Simulation summary

Nb2TiMoS8 in Pm by r2SCAN (remark: doubtful: the cell and its end members may not have kept one structure) → mixing energy relative to NbTiS4 and NbMoS4 in the Pmn21 structure 12.31 meV atom⁻¹